Simulation summary

Calculations on the transition state in the aqueous cleavage of the Ge-Se bond of GeH2(OH)-SeGeH3 (a cluster model of GeSe) by HBr (3 further explicit waters, etchant at 1 mol/L, its parts already together, direct path with no adduct; at this point: Ge-Br forms and Ge-Se breaks) with ωB97M-V/SMD//B3LYP-D4 (remark: the vibrations don't confirm a saddle) yield a bond order (Wiberg) of the Ge–Se linkage to the departing fragment of 0.14, a partial charge on the central Ge from IAO population analysis of 0.91 e, an IAO charge on the leaving Se of -0.83 e and a Ge-Br WBO (bond being formed) of 0.83.